Q: What does HSE06+D3(BJ) give for a neutral selenium antisite on the molybdenum site (Se_{Mo}) (next to 6 S) in Mo2S5Se3V2 (space group Pm, no. 6) (supercell of 24 atoms)?
A: The average DOS within approximately ±0.4 eV of the Fermi level is 0.275 states/eV per atom.

Task: estimate the PBEsol result for the (10-10) face of PtSrZn (space group P-62m, no. 189) (12.5 Å slab).
Answer: workfunction 2.42 eV